Simulation summary

r2SCAN gives an O atom (bonded to 2 Ga and 1 Zn; 2.77 Å from the defect) at an O vacancy holding one H (charge -1; as H on metal; the missing O was bonded to 1 Ga and 2 Zn; nearest metals Zn at 1.9 Å, Ga at 2.0 Å, Zn at 2.1 Å, Ga at 2.6 Å and Zn at 2.9 Å) in amorphous InGaZnO4 (remark: not checked against measurements; a learned potential made the glass; metals trap two of the electrons, and in HSE06 such forms are almost never as stable as charge +1; includes a lasting rearrangement of the glass; without the cell's charged background, about 0.2 eV higher per unit of positive charge; with the core hole its sign may differ) an initial-state O 1s binding-energy shift (relative to its element's mean in the defect-free film) of 0.09 eV and an initial-state O 1s binding-energy shift (relative to the same atom without the defect) of 0.20 eV.